Calculated properties

With r2SCAN, we obtain for tetragonal LiCe2Ir4Si3 in P-4m2 a sizes of spin moments (with spin-orbit coupling, Ce) of 0.68 μB and a net spin moment (with spin-orbit coupling) of 1.67 μB per formula unit.
Calculations on triclinic C4H12Co2N2O8P2 in P-1 with r2SCAN+U+rVV10 yield a Neel temperature of 5.3 K, a mean field temperature of 19 K, a Curie Weiss temperature of -23 K, a magnon bandwidth of 3.0 meV and a fastest magnon speed of 1.3 km/s.